WTa in Fd-3m | LDA (VWN) | calculated E_gap 0.00 eV
Pb2CdSnSe4 in R3m, +0.8% uniaxial strain along [0001] | SCAN+rVV10 | calculated E_gap 0.44 eV
Sn7Ge6Pb2Si in Pm | HSE06 | calculated E_gap 0.00 eV
CdPb5S5Se in P3m1, +2% strain applied along the [0001] axis | HISS+SOC | calculated E_gap 0.67 eV